At the HSE level, Pd1 W15 [R-3m] (two widely spaced dopants) (remark: doubtful: it includes the strain energy of another functional's geometry) shows a pair interaction energy (negative = attractive) of -0.038 eV.